We ran r2SCAN meta-GGA on B4Ir5Sc2 (Fmmm) and found that its average interband ε₂ between 800 and 2500 nm is 19.